Simulation summary

r2SCAN run on (031)-oriented Ir5Co4 surface (space group #71) finished: surface energy γ = 2.3 J m-2
r2SCAN run on (10-10)-oriented Fe4ErB surface (space group #191) finished: surface energy γ = 2.2 J m-2
r2SCAN run on (110)-oriented Cu3Ge surface (space group #221) finished: surface energy γ = 1.2 J m-2
r2SCAN run on (100)-oriented NiBF5 surface (space group #15) finished: surface energy γ = 0.3 J m-2